Simulation summary

| Compound | Space group | Case | Theory | Remark | Change in the relaxed work of separation per Cu atom (its segregation energy from the crystal to the new surface, negative if it embrittles) [eV] | Relative change in the relaxed work of separation (from the pure crystal's) [%] |
|---|---|---|---|---|---|---|
| Ag (silver) | Fm-3m | cleavage along a (111) plane doped with Cu at Ag sites, 3.42 Cu atoms/nm² (1 per 4 primitive surface cells), charge-neutral supercell, cleaved between atomic layers 2.37 Å apart | RPBE on rescaled r2SCAN geometries | the same calculation in r2SCAN missed its lab check | 0.14 | 6.3 |
| Ru (ruthenium) | P6_3/mmc | cleavage along a (0001) plane doped with Cu at Ru sites, 3.95 Cu atoms/nm² (1 per 4 primitive surface cells), charge-neutral supercell, cleaved between atomic layers 2.13 Å apart | PBEsol on rescaled r2SCAN geometries | the same calculation in r2SCAN missed its lab check | -1.03 | -10.8 |